First-principles data

crystal; system; theory; remark; kinetic energy of the reflected hydrogen atom [eV]; fraction of incident energy retained by the reflected H [%]; angle between the outgoing direction of the reflected H and the surface normal [degrees]; deflection angle of the reflected H from its incoming direction [degrees]
GaN(0001) with θ(Cl) = 3/4 ML, 1 ML being one per top Ga; one impact of a neutral 5 eV H atom, impinging along the normal, aimed 0.1 Å from the highest Ga, with the line 1.78 Å from an Cl atom 1.8 Å over the top and 1.85 Å from an Cl atom 1.8 Å over the top, surface at 0 K; r2SCAN molecular dynamics; "not checked against measurements; one trajectory, not a mean"; 4.59; 91.8; 23; 157